First-principles data

Hf3Sn3N8 (R-3m) | DFT-LDA (remark: doubtful: it includes the strain energy of another functional's geometry) | formation enthalpy -1.00 eV/atom
HgIn (R-3m), Si atom occupying an In lattice site, 12.5% Si-doped, under +2.4% (0001) epitaxial strain | PBEsol+D3(BJ) | average DOS within approximately ±0.4 eV of the Fermi level 0.413 states/eV per atom
Ga3AsSbP (Cm) | MACE-MPA-0+D3(BJ) (machine-learned potential) | G_Hill 35.09 GPa | Young's modulus (Voigt–Reuss–Hill average) 90.28 GPa | highest zone-center phonon frequency of the computed cell 354.6 1/cm | E_mix (ref. Ga3AsSb2 and Ga3AsP2, both Cmc21) 12.38 meV atom⁻¹
rock salt lead selenide, neutral Pb-site vacancy, 32-atom simulation cell, Se-rich chemical potentials | PET-OMat-S (machine-learned potential) | ΔEf 0.81 eV
ordered Hf0.5Zr0.5GeO4 (I-4) | r2SCAN meta-GGA | second-order elastic constant C44 82.48 GPa | Hill-averaged Poisson ratio 0.310 | polycrystalline P-wave velocity 7.141 km/s | vt (polycrystal) 3.745 km/s | θD^el 571.3 K
Na2Sr6BiSbO12 (R-3) | GGA-PBE | conduction-band effective mass 0.56 m₀
ordered Mg0.2Cd0.4Zn0.4Te0.1S0.9 (R3m), middle dopant pair | vdW-DF-C09 (remark: doubtful: it includes the strain energy of another functional's geometry) | pair interaction energy (negative = attractive) -0.897 eV
rock-salt ZrN (Fm-3m), (001) surface, 11.4 Å film | PET-MAD-S 1.6 (machine-learned potential) | surface energy σ 1.43 J/m2
ordered InSe0.5S0.5 (P1) | HSE06@PBE | computed widest gap in the density of states around EF 1.141 eV | computed HOMO-LUMO gap 1.141 eV
cubic SrTiO3 (Pm-3m), In substituting for Ti, 25% In | GGA-PBE (remark: doubtful) | net spin magnetic moment per cell 0.009 μ_B | highest spin moment of any atom 0.001 μ_B
Ti2Zn3Rh3 (Fmmm) | GGA-PBEsol | ρ_calc 9.017 g/cc | ⟨dNN⟩ 2.597 Å | a-axis length 6.461 Å | b-axis length 8.136 Å | unit-cell parameter c 8.416 Å | Rh–neighbour distance averaged over the 12 closest atoms 2.725 Å
2H-gallium arsenide | r2SCAN meta-GGA | computed band-gap energy 0.97 eV; vs expt.: GaAs (zincblende, F-43m): band gap = 1.43 eV